DFT results

We ran r²SCAN on orthorhombic MnCoB (space group #62) and found that its crystallographic density D$_{x}$ is 7.24 g/cm3, its energy relative to competing phases is 56 meV per atom, its cohesive energy (E$_{coh}$) is 5.04 eV atom⁻¹ and its electronic DOS g(E$_{F}$) is 0.48 per eV per atom. When Sr2CaY2Fe2Nb2As2N6S (space group I4/mmm) is calculated with r²SCAN, the maximum local magnetic moment is 2.84 μB, the magnetisation μ$_{0M}$ is 0.00 T and the energy gain of the FM state over the most stable alternative spin configuration is -330 meV per magnetic atom. We ran r²SCAN on hexagonal CoPt (space group #194) and found that its maximum local magnetic moment is 2.16 μB, its magnetisation μ$_{0M}$ is 1.01 T, its magnitude of the spin polarisation P at the Fermi energy is 65 % and its energy gain of the FM state over the most stable alternative spin configuration is 75 meV per magnetic atom. In experiments on CoPt (CuAuI type, P4/mmm), the ordered moment is 1.6 μB (for Co, ordered). In experiments on CoPt (L1_0, P4/mmm), the saturation magnetisation is 1.01 T. When BaCoTe3 (space group P4mm) is calculated with r²SCAN, the crystallographic density D$_{x}$ is 5.77 g/cm3, the energy relative to competing phases is 203 meV per atom, the cohesive energy (E$_{coh}$) is 3.46 eV atom⁻¹ and the electronic DOS g(E$_{F}$) is 0.40 per eV per atom.